First-principles data

Mn2TaTe6 (space group C2/m, No. 12) was studied in r2SCAN+rVV10, where its elastic shear modulus equals 16.7 GPa, its Young modulus equals 42.9 GPa, its ν equals 0.28, its density ρ equals 7.16 g/cm³, its bulk modulus (K) equals 31.4 GPa and its universal elastic anisotropy index equals 1.5.

CeLu3Ru3 (space group R3m, No. 160) was studied in r2SCAN meta-GGA, where its ρλ product along the least favorable axis equals 24.2 ×10⁻¹⁶ Ω m².